First-principles data

When HgSe (zinc blende, F-43m) is measured, the hole mass is 0.78 m_e (single value). TASK gives HgSe (P3₂21) a hole effective mass (harmonic mean over directions) of 1.461 m0.

PET-OMAD-S (machine-learned potential) predicts that Al₂MoTi₃ (P-3m1) has a K0 of 135 GPa.

r²SCAN+D3(BJ) predicts that GeH₃BCl₅PSn (P2₁/m) (at 1 GPa) has an a of 8.139 Å, a lattice constant b of 6.818 Å, a c lattice constant of 10.30 Å, a crystal density of 2.442 g/cm^3, a ⟨dNN⟩ of 1.865 Å and an average Sn-site bond length (4 nearest neighbors) of 2.336 Å.

PBEsol+DMFT gives Pt₂VSe₃Te₃ (P31m) a largest persistent d-electron local moment in the paramagnet of 1.764 Bohr magnetons, a largest instantaneous d-electron local moment of 2.370 Bohr magnetons and a mass enhancement m*/m of 2.692.

r²SCAN predicts that InAl₂Cu₄BS₈ (C2) (+0.5% biaxial strain in the (001) plane) has a volume per atom of 18.0 A^3/atom.

r²SCAN predicts that Cu₃Cd₄ (I4/mmm) has a volume per atom of 16.6 A^3/atom.

GGA-PBEsol predicts that Sn₆Se₅S (P-62m) has a volume per atom of 26.1 A^3/atom.

PET-OMat-S (machine-learned potential) predicts that Al₄Fe₂Mn (R-3m) has a K0 of 124 GPa.

HLE17 gives GeH₃Cl (Cmc2₁) (-2% biaxial strain in the (001) plane) a calculated Eg of 5.96 eV.

HSE06 predicts that Al₂ScLaO₆ (P-3m1) (+1.5% uniaxial strain along [11-20]) has a calculated Eg of 5.07 eV.

r²SCAN+rVV10 gives C₁₂H₄I₄Se₂S₄ (P-1) (at 2 GPa) an a of 7.049 Å, a lattice constant b of 8.113 Å, a c lattice constant of 8.644 Å, a crystal density of 3.757 g/cm^3, a ⟨dNN⟩ of 1.493 Å and a minimum first-shell coordination distance d_min of S of 1.708 Å.

HSE06 predicts that Mo₃NbTa₂ (R-3m) has a lowest zone-centre optic mode frequency (negative when imaginary) of 126.6 cm-1.

LDA gives CoTi (Pm-3m) (-2% biaxial strain in the (110) plane) a N(E) within ~0.2 eV of EF of 1.329 states/eV per atom, an average Fermi velocity of 3.280 10⁵ m/s and a largest single-site spin moment (m_max) of 0.000 Bohr magnetons.

PET-OMat-S (machine-learned potential) predicts that Co₇Cu₂Ru₃ (P3m1) (remark: without LO-TO splitting) has a highest Γ-point phonon frequency of 281 cm-1.

GGA-PBEsol gives Ta₅VC₆ (C2/m) a calculated Eg of 0.00 eV.

HISS+SOC predicts that Hf2WAl2Ga (C2/m) has a volume per atom of 17.2 A^3/atom.